Computed values

monoclinic Cl4CsK2Rb (space group P2/m, no. 10), neutral K vacancy (site 2 of 2), 32 atoms per supercell by r²SCAN -> net spin magnetization integrated over the cell 1 μ_B, maximum atom-resolved spin moment 0.148 μ_B
(110)-oriented elpasolite-type AlCs2F6Na surface, 9.1 Å thick film by PET-MAD-S 1.6 (machine-learned potential) -> E_surf 0.45 J m-2
rhombohedral CoCrILiO6 (space group R3, no. 146) by MACE-MPA-0 (machine-learned potential) (remark: doubtful: it relaxed to a cell whose proportions differ from the given one's by over 8%) -> elastic stiffness coefficient c44 20.46 GPa, Γ-point frequency of the computational cell's topmost phonon branch 561.2 cm-1, mixing enthalpy with respect to R3 LiCo2IO6 and R3 LiCr2IO6 7.429 meV atom⁻¹, Poisson's ratio from the Hill-averaged bulk and shear moduli 0.317, speed of sound (longitudinal, polycrystalline) 5.275 km/s, shear sound speed (polycrystalline) 2.731 km/s
alpha-quartz GeO2 (space group P3121), (10-11) surface, 10.3 Å film by HSE -> electron affinity (EA) 6.18 eV
(10-10)-oriented trigonal BaCoO8V2 surface (space group P-3, no. 147), 4.5 Å thick film by r²SCAN -> electron affinity (EA) 6.60 eV
Rb4Fe2S5 (space group P-1), neutral Cu interstitial, 44-atom cell, from the pure elements by r²SCAN (remark: not the ground state; doubtful) -> formation energy E_f -0.89 eV
(001)-oriented orthorhombic NbPtSi surface (space group Pnma, no. 62), 11.0 Å thick film by HSE -> DOS within ~0.2 eV of E_F 0.496 states/eV per atom
Ti4V9 (space group R-3m), neutral V vacancy (14-fold site), 52-atom cell by r²SCAN -> displacement d_max of the most displaced host atom 0.668 angstrom
Sc5Ge3 (space group P63/mcm) by LDA -> DOS within ~0.4 eV of E_F 0.715 states/eV per atom
rhombohedral CoF6Hf (space group R-3, no. 148), neutral Co vacancy, 32-atom simulation cell, with respect to the elemental phases by GGA-PBEsol (remark: doubtful) -> formation energy E_f 3.62 eV
rhombohedral BSe3Te4Y8 (space group R-3m, no. 166), P-on-Te substitution (site 1 of 2), 1/8 substitution by PET-OMat-S (machine-learned potential) -> substitutional energy 0.87 eV
monoclinic O4PdTc (space group P21/c, no. 14) by revTPSS -> calculated electronic band gap 0.00 eV
tetragonal CaCu4Ni2 (space group I4/mmm, no. 139) by mBEEF -> DOS within ~0.2 eV of E_F 0.528 states/eV per atom
AlSi2Zr2, (100) slab, ~8 Å thick, indexed on the ordered crystal's axes, outermost Al replaced by Ga by HSE -> E_vac − E_F 4.15 eV
(10-10)-oriented hexagonal GaRuU surface (space group P-62m, no. 189), 5.8 Å thick film by GGA-PBEsol -> E_vac − E_F 3.33 eV
tetragonal Mo3Nb4W (space group P4/mmm, no. 123), Mn-on-Mo substitution (site 1 of 2), 1/12 substitution by r²SCAN -> DOS within ~0.4 eV of E_F 0.666 states/eV per atom
monoclinic Cd4SSe3TeZn (space group C2, no. 5) by HSE (remark: doubtful: it includes the strain energy of another functional's geometry) -> mixing enthalpy with respect to Imm2 Cd4ZnSTe4 and Imm2 Cd4ZnSSe4 5.684 meV atom⁻¹
trigonal FLi2O2Rh (space group P-3m1, no. 164) by HISS -> calculated largest eigenvalue gap in the neighborhood of the Fermi level 4.800 eV, calculated HOMO-LUMO gap 4.800 eV
TiV2N (space group P4/nmm), (100) surface, 4.5 Å film by HSE (remark: doubtful: it includes the strain energy of another functional's geometry) -> E_surf 2.85 J m-2
rhombohedral Cl6Cu2Sn (space group R3, no. 146), 2D slab, 1-layer-thick film by r²SCAN+rVV10 (remark: doubtful: it includes the strain energy of another functional's geometry) -> heat of formation -0.88 eV per atom
tetragonal AsCoCu (space group P4/nmm, no. 129), neutral As vacancy, 24 atoms per supercell by GGA-PBEsol -> DOS within ~0.4 eV of E_F 0.547 states/eV per atom, net spin magnetization integrated over the cell 0.000 μ_B, maximum atom-resolved spin moment 0.000 μ_B
cubic CaInPdPt (space group F-43m, no. 216) by rev-vdW-DF2 -> DOS within ~0.2 eV of E_F 0.479 states/eV per atom, mean Fermi speed 7.176 10⁵ m/s
cubic CaF6Rb2Zn (space group Fm-3m, no. 225), O-on-F substitution, 1/24 substitution by r²SCAN -> a-axis lattice constant 8.552 angstrom, average distance from the dopant site to its 2 nearest neighbors 2.146 angstrom, per-atom volume change ΔV/V_0 0.437 %
Ag2ZnIn2S5 (space group Cm), (010) surface, 6.0 Å film by GGA-PBEsol -> electron affinity (EA) 4.90 eV
orthorhombic FePt2V (space group Pmmn, no. 59) by SevenNet-l3i5 (machine-learned potential) -> volume per atom 14.1 A^3/atom
Pd3In7 (space group Im-3m), Ga substituting for Pd, 1 in 12 by MACE-MPA-0 (machine-learned potential) -> substitutional energy 1.45 eV
rutile O2Sn (space group P42/mnm, no. 136), Se-on-Sn substitution, 1/8 substitution by HSE -> calculated largest eigenvalue gap in the neighborhood of the Fermi level 2.775 eV, calculated HOMO-LUMO gap 2.775 eV [expt.: undoped O2Sn (rutile, P42/mnm): band gap 3.7 eV (0 K)]
Ga4SnSb2Se (space group I-42m), Bi substituting for Sb, 1 in 10 by LDA (remark: doubtful: it includes the strain energy of another functional's geometry) -> substitutional energy 0.41 eV
orthorhombic Pd6TiY (space group Pmm2, no. 25) by SevenNet-l3i5 (machine-learned potential) -> heat of formation -0.69 eV per atom
antiperovskite Ba3SnO (space group Pm-3m) by r²SCAN -> bulk elastic modulus 41 GPa
(110)-oriented tetragonal FeHf2In surface (space group P4/mmm, no. 123), 10.7 Å thick film by HISS -> calculated electronic band gap 0.00 eV
TiNbC2 (space group P4/mmm), (110) surface, 8.8 Å film by r²SCAN -> E_surf 1.55 J m-2